crystal, space group, case, functional, remark, electron band mass [m_e]
RbK4CuAs2, R-3m, lattice parameters set to RbK4CuSb2 values, PBEsol, doubtful: the gap is so narrow that the bands may be inverted, 0.17
ZnAlInS2Te2, C2, -, PBEsol+D3(BJ), -, 0.22